Simulation summary

formula	symmetry	method	result
B9Ba3O18Sc	P63/m	HSE06 hybrid DFT	high-frequency dielectric constant ε∞ 2.83; refr. index 1.68; Δn 0.112; optical reflectivity at photon energies below Eg 0.065; αel 33.0 Å³ per formula unit
C8H20Br2CoO6	P-1	r²SCAN+rVV10 and HSE06	high-frequency dielectric constant ε∞ 2.55; ε_ionic 0.91; refr. index 1.60; Δn 0.041; optical reflectivity at photon energies below Eg 0.053; αel 28.0 Å³ per formula unit